First-principles data

gaseous SnMe3(NSi2H6), name: (disilylamido)trimethyltin
functional: binary-encounter-Bethe (BEB) theory on G0W0 levels//ωB97X-D3(BJ)
remark: not checked against measurements
electron energy at the peak of the ionization cross section: 66 eV

gaseous ZnMe(nPr), name: methyl(propyl)zinc
functional: binary-encounter-Bethe (BEB) theory on G0W0 levels//ωB97X-D3(BJ)
remark: not checked against measurements
electron energy at the peak of the ionization cross section: 76 eV

gaseous ZnO, name: zinc monoxide
functional: binary-encounter-Bethe (BEB) theory on G0W0 levels//ωB97X-D3(BJ)
remark: not checked against measurements; spin-contaminated
electron energy at the peak of the ionization cross section: 95 eV

gaseous InCl3(thf), name: trichloro(tetrahydrofuran)indium
functional: binary-encounter-Bethe (BEB) theory on G0W0 levels//ωB97X-D3(BJ)
remark: not checked against measurements
electron energy at the peak of the ionization cross section: 75 eV